Computed values

According to LDA, Sc8SnGe3Se4 in R-3m has a calculated band gap of 0.0 eV.
At the PBEsol level, the (110) face of Co1 Cu1 Ni1 in P4mm (5.2 Å film) shows a calculated band gap of 0.0 eV.